{"formula": "α-manganese monoarsenide", "xc": "r2SCAN+rVV10", "atomization energy per atom [eV per atom]": 3.72}
{"formula": "hafnium tin carbide MAX phase", "sg": "P63/mmc", "xc": "DFT (r2SCAN)", "atomization energy per atom [eV per atom]": 6.73}
{"formula": "Si2ON2", "sg": "Cmc21", "xc": "DFT (r2SCAN)", "atomization energy per atom [eV per atom]": 6.17}
{"formula": "zinc-blende ZnS", "sg": "F-43m", "case": "single point on the r2SCAN geometry", "experiment": "cohesive energy = 3.11 eV per atom (zincblende)", "xc": "diffusion Monte Carlo", "atomization energy per atom [eV per atom]": 3.08}
{"formula": "α-AgGaO2", "sg": "R-3m", "xc": "r2SCAN+rVV10", "atomization energy per atom [eV per atom]": 4.44}
{"formula": "cadmium dichloride", "sg": "R-3m", "case": "geometry: r2SCAN-rVV10", "experiment": "cohesive energy = 2.53 eV per atom", "xc": "AFQMC", "atomization energy per atom [eV per atom]": 2.61}
{"formula": "L12 YPt3", "xc": "r2SCAN+rVV10", "atomization energy per atom [eV per atom]": 6.73}
{"formula": "β-lithium metagallate", "xc": "r2SCAN+rVV10", "atomization energy per atom [eV per atom]": 4.84}
{"formula": "rhombohedral Sb2Te3", "sg": "R-3m", "experiment": "cohesive energy = 2.53 eV per atom (heats of formation)", "xc": "r2SCAN+rVV10", "atomization energy per atom [eV per atom]": 2.75}
{"formula": "rhombohedral antimony(III) iodide", "sg": "R-3", "experiment": "cohesive energy = 1.73 eV per atom (heats of formation)", "xc": "DFT (r2SCAN)", "atomization energy per atom [eV per atom]": 1.95}
{"formula": "Ruddlesden-Popper Ba3Zr2S7", "sg": "P42/mnm", "xc": "r2SCAN+rVV10", "atomization energy per atom [eV per atom]": 5.56}
{"formula": "D022 tantalum trialuminide", "experiment": "cohesive energy = 4.79 eV per atom (DO22, derived from heat of formation)", "xc": "DFT (r2SCAN)", "atomization energy per atom [eV per atom]": 5.04}
{"formula": "Cr7C3", "sg": "Pnma", "experiment": "Cr7C3 (trigonal, P31c): cohesive energy = 5.35 eV per atom (atomization energy from thermochemical data at 298 K)", "xc": "DFT (r2SCAN)", "atomization energy per atom [eV per atom]": 4.64}
{"formula": "chalcopyrite silver aluminum ditelluride", "xc": "DFT (r2SCAN)", "atomization energy per atom [eV per atom]": 3.19}
{"formula": "AlB2-type zirconium boride", "experiment": "cohesive energy = 484.15 kcal/mol (derived from formation enthalpy at 298 K)", "xc": "DFT (r2SCAN)", "atomization energy per atom [eV per atom]": 7.07}
{"formula": "AlI3", "sg": "P21/c", "case": "on the r2SCAN+rVV10 structure", "experiment": "cohesive energy = 2.46 eV per atom (heats of formation)", "xc": "RPA", "atomization energy per atom [eV per atom]": 2.52}
{"formula": "lillianite Pb3Bi2S6", "xc": "DFT (r2SCAN)", "atomization energy per atom [eV per atom]": 3.34}
{"formula": "trithorium tetranitride", "sg": "R-3m", "xc": "DFT (r2SCAN)", "atomization energy per atom [eV per atom]": 7.11}
{"formula": "yttrium hexaboride", "sg": "Pm-3m", "xc": "r2SCAN+rVV10", "atomization energy per atom [eV per atom]": 6.49}
{"formula": "wolframite-type MgMoO4", "sg": "P2/c", "xc": "DFT (r2SCAN)", "atomization energy per atom [eV per atom]": 5.60}
{"formula": "antimonic oxide", "sg": "C2/c", "case": "single point on the r2SCAN geometry", "experiment": "cohesive energy = 4.2 eV per atom", "xc": "RPA", "atomization energy per atom [eV per atom]": 3.96}
{"formula": "full-Heusler Pd2MnSn", "xc": "r2SCAN+rVV10", "atomization energy per atom [eV per atom]": 4.50}
{"formula": "Zn2Te3O8", "sg": "C2/c", "xc": "r2SCAN+rVV10", "atomization energy per atom [eV per atom]": 3.92}
{"formula": "perovskite potassium trifluoromagnesate", "xc": "r2SCAN+rVV10", "atomization energy per atom [eV per atom]": 4.70}
{"formula": "Zn3P2S8", "sg": "P-4n2", "xc": "DFT (r2SCAN)", "atomization energy per atom [eV per atom]": 3.24}
{"formula": "PbCu2O2", "sg": "C2/c", "xc": "DFT (r2SCAN)", "atomization energy per atom [eV per atom]": 4.05}
{"formula": "silver orthomolybdate", "sg": "Fd-3m", "xc": "r2SCAN+rVV10", "atomization energy per atom [eV per atom]": 4.72}
{"formula": "CdI2-type magnesium diiodide", "experiment": "cohesive energy = 2.52 eV per atom (heats of formation)", "xc": "r2SCAN+rVV10", "atomization energy per atom [eV per atom]": 2.80}
{"formula": "gadolinium orthovanadate", "sg": "I41/amd", "xc": "DFT (r2SCAN)", "atomization energy per atom [eV per atom]": 6.58}
{"formula": "Rb(H2SeO3)(HSeO3)", "sg": "P212121", "xc": "DFT (r2SCAN)", "atomization energy per atom [eV per atom]": 3.58}
{"formula": "ilmenite FeTiO3", "sg": "R-3", "xc": "DFT (r2SCAN)", "atomization energy per atom [eV per atom]": 6.11}
{"formula": "Gd-211", "sg": "Pnma", "xc": "DFT (r2SCAN)", "atomization energy per atom [eV per atom]": 6.04}